Relaxed structures from a DFT study of these cases:
- the reaction Si(CH3COO)2* + CH3COOH(g) → Si(CH3COO)3* + H* (on O) at a top Si atom (originally bonded to 4 O) on amorphous SiO2 with 1.4 free OH per nm²
- a top Si atom (originally bonded to 4 O) carrying 2 CH3COO (the surface has 2 H on its O atoms) on amorphous SiO2 with 1.4 free OH per nm²
- a top Si atom (originally bonded to 4 O) carrying 3 CH3COO (the surface has 3 H on its O atoms) on amorphous SiO2 with 1.4 free OH per nm²

They can include metastable forms and reference structures, such as a clean host or a free molecule. Learned potentials proposed many of the starting structures, and made any amorphous part.

A slab (C6H20O64Si29), relaxed in r2SCAN+rVV10 with the first 34 atoms held:
119
Lattice="12.0481 0 0 -0.1842 12.0409 0 0 0 30" pbc="T T F"
H 6.495 8.504 6
H 1.397 2.37 6.221
H 5.891 4.253 6.189
H 11.44 11.547 6.235
O 0.269 11.591 6.618
O 0.771 2.226 6.933
O 8.161 3.645 7.092
H 10.633 4.226 7.212
Si 6.606 3.958 7.436
Si 6.571 8.685 7.449
Si 0.771 0.764 7.654
O 7.192 10.182 7.744
H 2.94 4.14 7.884
Si 9.444 3.98 8.027
O 5.941 2.668 8.148
O 7.549 7.546 8.092
O 5.076 8.57 8.086
O 2.237 0.405 8.21
O 6.488 5.182 8.481
O 9.145 0.083 8.704
O 11.695 0.874 8.784
O 9.067 5.368 8.81
O 3.884 10.753 8.875
O 9.703 2.679 8.951
Si 7.654 6.183 8.968
Si 7.948 10.878 9.001
Si 3.326 0.06 9.346
Si 10.2 1.178 9.301
Si 4.285 9.267 9.312
O 8.806 9.659 9.647
O 2.968 8.441 9.835
O 6.863 11.426 10.101
O 5.329 9.28 10.562
O 2.308 11.819 10.685
Si 3.04 4.291 9.373
O 4.468 1.139 9.633
Si 5.36 2.461 9.621
O 3.1 5.882 9.568
O 4.417 3.698 10.026
O 1.817 3.639 10.222
O 6.682 2.346 10.543
O 7.332 6.415 10.538
Si 2.864 7.049 10.634
O 10.354 1.062 10.884
O 1.436 6.893 11.333
Si 9.116 9.456 11.264
O 9.086 3.206 11.582
O 11.755 3.179 11.687
O 4.118 7.103 11.693
O 10.552 10.054 11.661
Si 7.048 11.535 11.699
Si 7.682 2.459 11.771
Si 1.312 3.357 11.751
O 8.971 7.928 11.796
Si 10.438 2.316 11.925
Si 5.022 8.45 11.946
Si 7.656 6.998 12.011
Si 1.975 0.298 12.15
O 7.969 10.285 12.074
O 8.117 0.862 12.183
O 1.982 1.941 12.238
O 6.423 7.931 12.533
O 0.283 11.827 12.464
O 5.719 11.791 12.575
O 1.606 4.679 12.681
Si 0.928 6.206 12.727
O 11.384 6.04 12.768
O 4.198 9.4 12.919
O 6.875 3.022 13.014
Si 11.232 10.739 12.984
O 7.753 5.83 13.144
O 2.802 11.695 13.243
H 4.863 5.942 13.279
O 10.283 1.678 13.37
H 10.894 6.492 13.486
O -0.009 9.559 13.745
Si 9.098 0.595 13.929
O 1.428 7.251 13.885
O 10.01 11.373 13.885
Si 3.538 10.437 13.966
O 5.218 5.519 14.069
Si 5.955 11.986 14.227
Si 6.787 5.493 14.431
O 7.546 11.652 14.377
Si 7.078 2.599 14.581
Si 1.082 8.696 14.601
O 5.915 1.468 14.807
O 2.437 9.589 14.789
O 4.78 11.053 14.848
O 8.485 1.865 14.884
O 10.338 7.13 15.054
H 9.669 7.829 15.183
O 7.013 4.072 15.251
H 10.028 6.395 15.612
O 7.184 6.599 15.559
O 8.711 9.177 15.929
H 11.726 7.919 16.018
O 0.509 8.426 16.085
O 5.011 8.518 16.502
O 9.603 5.169 16.848
H 2.839 6.519 16.769
C 8.057 9.246 16.933
Si 7.043 6.754 17.14
C 4.605 7.583 17.149
H 7.967 11.363 17.058
H 2.568 8.16 17.353
H 6.442 10.498 17.383
C 3.189 7.279 17.475
C 7.525 10.497 17.54
C 8.767 4.76 17.616
O 5.473 6.652 17.643
O 7.73 8.133 17.668
H 7.895 2.882 18.042
H 9.68 2.874 17.961
O 7.681 5.479 17.971
C 8.806 3.429 18.287
H 3.103 6.859 18.475
H 7.701 10.501 18.615
H 8.817 3.566 19.369

A slab (C6H20O64Si29), relaxed in r2SCAN+rVV10 with the first 34 atoms held:
119
Lattice="12.0481 0 0 -0.1842 12.0409 0 0 0 30" pbc="T T F"
H 6.495 8.504 6
H 1.397 2.37 6.221
H 5.891 4.253 6.189
H 11.44 11.547 6.235
O 0.269 11.591 6.618
O 0.771 2.226 6.933
O 8.161 3.645 7.092
H 10.633 4.226 7.212
Si 6.606 3.958 7.436
Si 6.571 8.685 7.449
Si 0.771 0.764 7.654
O 7.192 10.182 7.744
H 2.94 4.14 7.884
Si 9.444 3.98 8.027
O 5.941 2.668 8.148
O 7.549 7.546 8.092
O 5.076 8.57 8.086
O 2.237 0.405 8.21
O 6.488 5.182 8.481
O 9.145 0.083 8.704
O 11.695 0.874 8.784
O 9.067 5.368 8.81
O 3.884 10.753 8.875
O 9.703 2.679 8.951
Si 7.654 6.183 8.968
Si 7.948 10.878 9.001
Si 3.326 0.06 9.346
Si 10.2 1.178 9.301
Si 4.285 9.267 9.312
O 8.806 9.659 9.647
O 2.968 8.441 9.835
O 6.863 11.426 10.101
O 5.329 9.28 10.562
O 2.308 11.819 10.685
Si 3.035 4.286 9.374
O 4.473 1.135 9.634
Si 5.364 2.46 9.626
O 3.108 5.878 9.553
O 4.405 3.686 10.027
O 1.804 3.649 10.235
O 7.322 6.409 10.537
O 6.679 2.367 10.559
Si 2.88 7.043 10.621
O 10.374 1.061 10.88
O 1.443 6.871 11.308
Si 9.111 9.441 11.265
O 9.09 3.187 11.614
O 11.738 3.197 11.74
O 4.116 7.104 11.686
O 10.555 10.019 11.682
Si 7.048 11.532 11.701
Si 7.675 2.449 11.798
Si 1.304 3.342 11.759
O 8.956 7.915 11.789
Si 10.433 2.289 11.946
Si 5.019 8.446 11.939
Si 7.639 6.982 12.018
O 7.97 10.279 12.071
Si 1.969 0.279 12.152
O 8.121 0.85 12.17
O 1.959 1.924 12.239
O 6.415 7.932 12.536
O 0.285 11.791 12.471
O 5.725 11.787 12.588
O 1.605 4.654 12.711
Si 0.972 6.191 12.707
O 11.408 6.12 12.759
O 4.188 9.396 12.91
H 10.978 5.298 13.05
Si 11.24 10.701 13.002
O 6.883 2.995 13.054
O 7.756 5.826 13.144
O 2.803 11.692 13.248
O 10.318 1.596 13.366
H 5.091 6.278 13.753
O 1.484 7.239 13.848
O 0.023 9.536 13.77
O 10.024 11.31 13.926
Si 9.12 0.544 13.959
Si 3.549 10.437 13.962
Si 5.974 11.976 14.245
H 10.166 6.842 14.283
O 7.562 11.609 14.37
O 10.053 4.564 14.457
O 5.452 5.825 14.517
Si 7.13 2.585 14.621
Si 7.039 5.545 14.62
Si 1.128 8.661 14.588
O 5.962 1.448 14.843
O 2.46 9.578 14.799
O 4.795 11.03 14.85
O 8.531 1.815 14.892
H 11.749 2.759 15.116
O 10.09 7.321 15.124
O 7.127 4.042 15.299
H 11.009 7.545 15.406
C 10.56 4.46 15.565
O 7.793 6.508 15.67
C 11.681 3.527 15.882
H 0.562 4.104 15.909
H 8.084 9.449 15.879
O 0.48 8.192 15.993
O 10.177 5.193 16.598
H 0.002 8.826 16.584
Si 9.048 6.445 16.693
H 11.546 3.088 16.869
C 8.367 9.727 16.899
H 8.452 10.808 16.951
C 9.68 9.097 17.191
O 10.737 9.695 17.215
O 9.651 7.779 17.459
H 7.598 9.335 17.564
O 8.335 5.712 18.047
O 6.858 7.352 18.456
C 7.319 6.266 18.722
H 6.451 4.448 19.398
C 6.826 5.379 19.825
H 6.037 5.877 20.381
H 7.652 5.116 20.486

A slab (C6H20O64Si29), relaxed in r2SCAN+rVV10 with the first 34 atoms held:
119
Lattice="12.0481 0 0 -0.1842 12.0409 0 0 0 30" pbc="T T F"
H 6.495 8.504 6
H 1.397 2.37 6.221
H 5.891 4.253 6.189
H 11.44 11.547 6.235
O 0.269 11.591 6.618
O 0.771 2.226 6.933
O 8.161 3.645 7.092
H 10.633 4.226 7.212
Si 6.606 3.958 7.436
Si 6.571 8.685 7.449
Si 0.771 0.764 7.654
O 7.192 10.182 7.744
H 2.94 4.14 7.884
Si 9.444 3.98 8.027
O 5.941 2.668 8.148
O 7.549 7.546 8.092
O 5.076 8.57 8.086
O 2.237 0.405 8.21
O 6.488 5.182 8.481
O 9.145 0.083 8.704
O 11.695 0.874 8.784
O 9.067 5.368 8.81
O 3.884 10.753 8.875
O 9.703 2.679 8.951
Si 7.654 6.183 8.968
Si 7.948 10.878 9.001
Si 3.326 0.06 9.346
Si 10.2 1.178 9.301
Si 4.285 9.267 9.312
O 8.806 9.659 9.647
O 2.968 8.441 9.835
O 6.863 11.426 10.101
O 5.329 9.28 10.562
O 2.308 11.819 10.685
Si 3.046 4.289 9.373
O 4.472 1.135 9.633
Si 5.364 2.458 9.624
O 3.12 5.88 9.562
O 4.419 3.691 10.028
O 1.82 3.641 10.222
O 7.33 6.405 10.54
O 6.682 2.34 10.555
Si 2.873 7.045 10.627
O 10.352 1.058 10.883
O 1.432 6.883 11.3
Si 9.105 9.451 11.262
O 9.086 3.199 11.596
O 11.754 3.178 11.686
Si 1.312 3.354 11.75
O 4.106 7.11 11.701
O 10.542 10.054 11.659
Si 7.038 11.533 11.701
Si 7.677 2.46 11.788
O 8.958 7.929 11.789
Si 10.441 2.308 11.925
Si 5.017 8.449 11.946
Si 7.653 6.989 12.014
Si 1.968 0.292 12.149
O 7.96 10.284 12.076
O 8.118 0.856 12.198
O 1.97 1.934 12.236
O 6.414 7.915 12.538
O 0.278 11.808 12.466
O 5.714 11.803 12.582
O 1.614 4.673 12.682
O 11.379 6.103 12.675
Si 0.929 6.196 12.688
O 4.189 9.418 12.899
O 6.876 3.02 13.034
Si 11.215 10.734 12.98
O 7.782 5.828 13.15
O 2.787 11.69 13.247
O 10.299 1.65 13.361
H 11.004 5.944 13.572
H 4.951 6.162 13.606
O -0.058 9.552 13.777
Si 9.089 0.588 13.912
O 1.442 7.241 13.854
O 9.994 11.352 13.898
Si 3.526 10.428 13.963
Si 5.943 11.991 14.24
O 5.333 5.608 14.293
O 7.535 11.634 14.386
Si 6.928 5.521 14.522
Si 7.103 2.604 14.602
Si 1.056 8.669 14.567
O 5.933 1.474 14.829
O 2.4 9.58 14.767
O 8.502 1.844 14.874
O 4.753 11.07 14.85
O 7.109 4.07 15.28
O 11.085 5.731 15.285
O 7.507 6.599 15.599
O 5.011 8.296 15.641
H 11.539 6.477 15.699
H 10.388 5.478 15.908
O 0.457 8.29 16.028
H 2.925 6.627 16.173
H 11.599 8.571 16.253
H 8.463 11.25 16.523
C 4.712 7.642 16.606
O 9.868 8.437 16.712
C 8.992 9.247 16.938
H 10.2 10.996 16.889
C 3.338 7.22 16.992
Si 7.255 7.273 17.012
H 2.704 8.099 17.093
O 7.709 8.864 17.068
C 9.182 10.709 17.137
O 9.416 5.03 17.433
O 5.675 7.191 17.468
H 3.332 6.639 17.909
H 8.968 10.949 18.181
O 7.987 6.545 18.294
C 8.895 5.546 18.385
C 9.154 5.177 19.81
H 9.876 4.369 19.858
H 8.218 4.884 20.288
H 9.526 6.051 20.348

A slab (C6H20O64Si29), relaxed in r2SCAN+rVV10 with the first 34 atoms held:
119
Lattice="12.0481 0 0 -0.1842 12.0409 0 0 0 30" pbc="T T F"
H 6.495 8.504 6
H 1.397 2.37 6.221
H 5.891 4.253 6.189
H 11.44 11.547 6.235
O 0.269 11.591 6.618
O 0.771 2.226 6.933
O 8.161 3.645 7.092
H 10.633 4.226 7.212
Si 6.606 3.958 7.436
Si 6.571 8.685 7.449
Si 0.771 0.764 7.654
O 7.192 10.182 7.744
H 2.94 4.14 7.884
Si 9.444 3.98 8.027
O 5.941 2.668 8.148
O 7.549 7.546 8.092
O 5.076 8.57 8.086
O 2.237 0.405 8.21
O 6.488 5.182 8.481
O 9.145 0.083 8.704
O 11.695 0.874 8.784
O 9.067 5.368 8.81
O 3.884 10.753 8.875
O 9.703 2.679 8.951
Si 7.654 6.183 8.968
Si 7.948 10.878 9.001
Si 3.326 0.06 9.346
Si 10.2 1.178 9.301
Si 4.285 9.267 9.312
O 8.806 9.659 9.647
O 2.968 8.441 9.835
O 6.863 11.426 10.101
O 5.329 9.28 10.562
O 2.308 11.819 10.685
Si 3.043 4.284 9.375
O 4.47 1.137 9.634
Si 5.366 2.457 9.624
O 3.105 5.877 9.557
O 4.418 3.691 10.029
O 1.818 3.641 10.232
O 6.693 2.335 10.54
O 7.317 6.407 10.536
Si 2.882 7.044 10.623
O 10.358 1.058 10.884
O 1.455 6.892 11.328
Si 9.115 9.441 11.261
O 9.083 3.193 11.611
O 11.748 3.182 11.705
O 4.132 7.094 11.679
O 10.557 10.026 11.668
Si 7.048 11.524 11.702
Si 7.672 2.45 11.788
Si 1.308 3.347 11.757
O 8.965 7.911 11.767
Si 10.437 2.3 11.936
Si 5.025 8.444 11.942
Si 7.647 6.989 12.011
O 7.974 10.277 12.073
Si 1.971 0.285 12.151
O 8.12 0.85 12.196
O 1.962 1.926 12.241
O 6.426 7.94 12.531
O 0.291 11.783 12.477
O 11.395 6.089 12.633
O 5.726 11.776 12.59
O 1.613 4.66 12.703
Si 0.949 6.19 12.703
O 4.184 9.388 12.908
O 6.841 3.002 13.015
Si 11.22 10.718 12.992
O 7.749 5.833 13.148
O 2.808 11.696 13.242
H 4.892 5.935 13.283
O 10.306 1.647 13.375
H 10.945 5.674 13.387
O -0.062 9.533 13.804
Si 9.088 0.587 13.927
O 1.42 7.217 13.888
O 9.99 11.35 13.88
Si 3.529 10.426 13.954
O 5.232 5.517 14.079
Si 5.957 11.973 14.248
O 7.549 11.629 14.403
Si 6.794 5.528 14.477
H 9.608 7.204 14.502
Si 7.07 2.612 14.59
Si 1.065 8.653 14.6
O 5.922 1.455 14.822
O 2.414 9.569 14.758
O 4.776 11.022 14.849
O 8.482 1.867 14.853
O 9.131 7.985 14.858
O 10.187 5.584 15
H 9.791 8.662 15.137
O 7.042 4.086 15.249
O 7.135 6.657 15.572
O 0.461 8.26 16.047
C 10.392 5.772 16.197
H 11.917 4.306 16.393
H 11.863 8.865 16.436
Si 8.21 7.407 16.508
O 10.149 9.77 16.502
O 8.037 9.071 16.757
C 11.519 5.153 16.944
O 9.63 6.565 16.928
C 9.009 9.96 16.904
H 0.246 5.919 17.041
H 7.57 11.47 17.345
H 9.282 12.004 17.435
C 8.584 11.192 17.623
H 11.207 4.866 17.946
O 7.449 7.012 17.986
H 8.588 10.952 18.69
C 7.866 7.483 19.164
O 8.822 8.219 19.292
H 6.003 7.418 20.181
H 6.914 5.924 20.269
C 7.008 7.01 20.299
H 7.43 7.332 21.247

A slab (C6H20O64Si29), relaxed in r2SCAN+rVV10 with the first 34 atoms held:
119
Lattice="12.0481 0 0 -0.1842 12.0409 0 0 0 30" pbc="T T F"
H 6.495 8.504 6
H 1.397 2.37 6.221
H 5.891 4.253 6.189
H 11.44 11.547 6.235
O 0.269 11.591 6.618
O 0.771 2.226 6.933
O 8.161 3.645 7.092
H 10.633 4.226 7.212
Si 6.606 3.958 7.436
Si 6.571 8.685 7.449
Si 0.771 0.764 7.654
O 7.192 10.182 7.744
H 2.94 4.14 7.884
Si 9.444 3.98 8.027
O 5.941 2.668 8.148
O 7.549 7.546 8.092
O 5.076 8.57 8.086
O 2.237 0.405 8.21
O 6.488 5.182 8.481
O 9.145 0.083 8.704
O 11.695 0.874 8.784
O 9.067 5.368 8.81
O 3.884 10.753 8.875
O 9.703 2.679 8.951
Si 7.654 6.183 8.968
Si 7.948 10.878 9.001
Si 3.326 0.06 9.346
Si 10.2 1.178 9.301
Si 4.285 9.267 9.312
O 8.806 9.659 9.647
O 2.968 8.441 9.835
O 6.863 11.426 10.101
O 5.329 9.28 10.562
O 2.308 11.819 10.685
Si 2.994 4.282 9.375
Si 5.349 2.482 9.616
O 3.042 5.872 9.575
O 4.475 1.137 9.651
O 4.364 3.687 10.022
O 1.759 3.629 10.223
O 6.712 2.495 10.463
O 7.383 6.412 10.551
Si 2.892 7.054 10.637
O 10.356 1.052 10.891
Si 9.151 9.49 11.253
O 1.473 6.943 11.374
O 10.61 10.058 11.619
O 9.092 3.188 11.738
O 4.158 7.097 11.659
Si 7.09 11.566 11.693
Si 7.641 2.475 11.753
O 11.73 3.114 11.778
Si 1.275 3.333 11.755
O 9.044 7.949 11.793
Si 5.07 8.419 11.943
O 8.044 0.916 12.033
Si 10.409 2.231 12.011
Si 7.725 7.001 12.015
O 8.029 10.32 12.083
Si 2.011 0.287 12.16
O 2.004 1.938 12.25
H 10.861 6.818 12.5
O 6.481 7.904 12.529
O 0.327 11.817 12.501
O 1.576 4.665 12.686
O 11.407 6.061 12.743
Si 0.968 6.208 12.731
O 5.805 11.715 12.664
O 6.71 3.058 12.916
O 4.276 9.371 12.949
Si 11.286 10.698 12.967
O 8.004 5.86 13.135
O 2.862 11.687 13.243
O 10.381 1.542 13.457
O 0.079 9.476 13.639
O 1.477 7.186 13.942
O 10.085 11.225 13.946
Si 3.61 10.428 13.968
Si 9.299 0.578 14.339
Si 6.043 11.983 14.291
H 2.524 2.687 14.393
Si 6.999 2.677 14.466
O 7.647 11.697 14.542
Si 1.132 8.668 14.587
O 8.433 2.022 14.689
Si 8.103 5.332 14.666
O 5.916 1.488 14.802
O 2.496 9.56 14.775
O 9.595 4.669 14.87
O 4.839 11.041 14.89
O -0.035 3.502 15.117
O 7.034 4.173 15.136
H 9.684 9.692 15.218
H 2.434 4.194 15.284
C 2.317 3.115 15.376
O 7.934 6.647 15.602
H 9.121 8.293 15.582
C 0.929 2.768 15.774
Si 10.626 3.969 15.841
O 9.799 8.941 15.823
O 9.966 0.572 16.004
O 0.439 8.464 16.032
H 11.512 8.599 15.999
H 3.012 2.691 16.094
H 8.057 6.467 16.546
O 0.626 1.928 16.584
O 9.995 2.71 16.728
C 10.11 1.428 16.9
O 11.199 5.014 16.994
O 9.217 5.627 17.827
C 10.422 5.755 17.811
H 11.817 7.331 17.992
C 10.326 0.981 18.294
H 10.203 11.94 18.342
C 11.216 6.694 18.646
H 11.241 1.441 18.665
H 9.497 1.349 18.903
H 11.915 6.124 19.262
H 10.557 7.288 19.272

A slab (C6H20O64Si29), relaxed in r2SCAN+rVV10 with the first 34 atoms held:
119
Lattice="12.0481 0 0 -0.1842 12.0409 0 0 0 30" pbc="T T F"
H 6.495 8.504 6
H 1.397 2.37 6.221
H 5.891 4.253 6.189
H 11.44 11.547 6.235
O 0.269 11.591 6.618
O 0.771 2.226 6.933
O 8.161 3.645 7.092
H 10.633 4.226 7.212
Si 6.606 3.958 7.436
Si 6.571 8.685 7.449
Si 0.771 0.764 7.654
O 7.192 10.182 7.744
H 2.94 4.14 7.884
Si 9.444 3.98 8.027
O 5.941 2.668 8.148
O 7.549 7.546 8.092
O 5.076 8.57 8.086
O 2.237 0.405 8.21
O 6.488 5.182 8.481
O 9.145 0.083 8.704
O 11.695 0.874 8.784
O 9.067 5.368 8.81
O 3.884 10.753 8.875
O 9.703 2.679 8.951
Si 7.654 6.183 8.968
Si 7.948 10.878 9.001
Si 3.326 0.06 9.346
Si 10.2 1.178 9.301
Si 4.285 9.267 9.312
O 8.806 9.659 9.647
O 2.968 8.441 9.835
O 6.863 11.426 10.101
O 5.329 9.28 10.562
O 2.308 11.819 10.685
Si 2.999 4.291 9.378
O 4.473 1.139 9.648
Si 5.346 2.483 9.616
O 3.063 5.882 9.569
O 4.367 3.691 10.019
O 1.77 3.656 10.246
O 6.696 2.498 10.481
O 7.353 6.421 10.541
Si 2.883 7.054 10.638
O 10.372 1.046 10.889
Si 9.161 9.477 11.257
O 1.452 6.907 11.356
O 9.097 3.208 11.685
O 4.134 7.115 11.68
O 10.637 9.992 11.659
Si 7.115 11.58 11.692
Si 7.647 2.491 11.755
O 11.729 3.147 11.757
Si 1.283 3.341 11.775
O 9.021 7.935 11.785
Si 5.053 8.437 11.945
O 8.068 0.933 12.027
Si 10.41 2.26 11.962
Si 7.686 7.004 12.007
O 8.061 10.339 12.081
Si 2.023 0.292 12.164
O 1.981 1.936 12.252
H 10.867 6.813 12.521
O 6.471 7.947 12.529
O 0.361 11.764 12.52
O 1.575 4.662 12.726
Si 0.979 6.204 12.745
O 5.84 11.726 12.675
O 11.41 6.079 12.834
O 6.768 3.074 12.946
O 4.27 9.399 12.948
Si 11.294 10.675 12.999
O 7.891 5.865 13.133
O 2.909 11.737 13.234
O 10.388 1.608 13.433
O 0.046 9.488 13.79
O 1.532 7.216 13.907
O 10.1 11.287 13.915
Si 3.638 10.476 13.963
Si 6.077 12.011 14.301
Si 9.319 0.602 14.368
H 11.091 2.676 14.428
Si 7.046 2.702 14.504
Si 1.191 8.665 14.616
O 7.681 11.726 14.56
H 10.008 5.385 14.734
Si 7.757 5.557 14.75
O 5.96 1.505 14.81
O 8.487 2.059 14.758
O 2.504 9.634 14.767
O 4.874 11.058 14.893
O 11.647 3.266 15
O 6.966 4.174 15.184
H 7.011 7.607 15.246
O 9.264 5.494 15.336
O 6.862 6.69 15.487
O 10.163 0.78 15.919
H 3.443 4.822 15.981
O 0.662 8.357 16.109
H 10.762 10.36 16.246
H 0.598 7.414 16.342
C 11.199 0.396 16.518
Si 11.848 2.949 16.537
O 0.597 5.622 16.606
O 0.044 1.28 16.827
C 1.513 4.859 16.818
C 2.956 5.211 16.879
H 3.08 6.29 16.912
C 11.231 11.049 16.944
O 1.272 3.538 17.003
H 0.237 10.826 17.08
O 10.68 3.46 17.539
H 8.073 3.95 17.55
H 3.433 4.732 17.733
H 10.728 10.951 17.913
C 9.702 2.827 18.259
C 8.553 3.739 18.509
O 9.806 1.685 18.614
H 8.909 4.695 18.893
H 7.848 3.276 19.192

A slab (C6H20O64Si29), relaxed in r2SCAN+rVV10 with the first 34 atoms held:
119
Lattice="12.0481 0 0 -0.1842 12.0409 0 0 0 30" pbc="T T F"
H 6.495 8.504 6
H 1.397 2.37 6.221
H 5.891 4.253 6.189
H 11.44 11.547 6.235
O 0.269 11.591 6.618
O 0.771 2.226 6.933
O 8.161 3.645 7.092
H 10.633 4.226 7.212
Si 6.606 3.958 7.436
Si 6.571 8.685 7.449
Si 0.771 0.764 7.654
O 7.192 10.182 7.744
H 2.94 4.14 7.884
Si 9.444 3.98 8.027
O 5.941 2.668 8.148
O 7.549 7.546 8.092
O 5.076 8.57 8.086
O 2.237 0.405 8.21
O 6.488 5.182 8.481
O 9.145 0.083 8.704
O 11.695 0.874 8.784
O 9.067 5.368 8.81
O 3.884 10.753 8.875
O 9.703 2.679 8.951
Si 7.654 6.183 8.968
Si 7.948 10.878 9.001
Si 3.326 0.06 9.346
Si 10.2 1.178 9.301
Si 4.285 9.267 9.312
O 8.806 9.659 9.647
O 2.968 8.441 9.835
O 6.863 11.426 10.101
O 5.329 9.28 10.562
O 2.308 11.819 10.685
Si 3.003 4.291 9.38
Si 5.352 2.48 9.614
O 3.068 5.882 9.57
O 4.475 1.137 9.654
O 4.37 3.686 10.024
O 1.771 3.666 10.251
O 6.732 2.488 10.429
O 7.395 6.41 10.557
Si 2.901 7.053 10.642
O 10.356 1.058 10.885
Si 9.146 9.502 11.262
O 1.494 6.915 11.396
Si 7.639 2.49 11.733
O 9.089 3.203 11.725
O 4.167 7.105 11.666
O 10.589 10.096 11.653
Si 7.092 11.581 11.689
O 11.734 3.122 11.765
Si 1.278 3.345 11.776
O 9.046 7.96 11.802
Si 5.088 8.419 11.942
O 8.036 0.932 12.018
Si 10.407 2.247 11.994
Si 7.745 6.985 12.026
O 8.018 10.327 12.092
Si 2.019 0.299 12.159
O 2.01 1.946 12.253
O 6.49 7.887 12.547
O 0.341 11.827 12.535
H 10.872 6.838 12.561
O 1.567 4.656 12.746
O 5.81 11.73 12.666
O 11.414 6.068 12.767
Si 0.974 6.209 12.766
O 6.662 3.089 12.853
O 4.322 9.379 12.964
Si 11.28 10.721 13.002
O 8.023 5.857 13.163
O 2.891 11.706 13.23
O 10.377 1.513 13.406
O 0.081 9.483 13.639
O 1.48 7.215 13.959
Si 3.642 10.452 13.955
O 10.111 11.24 14.031
Si 6.053 12.022 14.284
Si 9.321 0.627 14.356
Si 6.951 2.732 14.406
O 8.401 2.097 14.587
Si 1.155 8.705 14.586
O 7.654 11.749 14.571
Si 7.984 5.416 14.746
O 5.9 1.522 14.78
H 2.07 2.634 14.834
O 2.524 9.59 14.757
O 4.861 11.066 14.895
H 1.025 1.24 15.024
O 11.543 3.47 15.043
O 6.912 4.213 15.095
O 9.422 4.919 15.255
H 9.696 9.668 15.279
H 6.822 7.228 15.364
C 1.43 2.111 15.547
O 7.624 6.758 15.612
H 9.096 8.292 15.69
C 0.303 2.975 15.925
O 9.797 8.926 15.899
O 9.977 0.863 15.976
H 11.58 8.619 16.038
O 0.511 8.595 16.061
Si 10.518 4.247 16.254
H 1.996 1.804 16.42
O 11.591 5.766 16.408
C 9.369 1.641 16.799
O 9.565 2.881 16.889
O -0.015 3.301 17.103
H 7.642 0.513 17.16
C 11.023 6.003 17.52
C 8.407 1.026 17.747
O 10.147 5.105 17.81
H 10.604 7.958 18.091
H 0.253 7.523 18.233
H 8.928 0.251 18.314
H 7.964 1.763 18.409
C 11.29 7.158 18.389
H 11.087 6.894 19.424
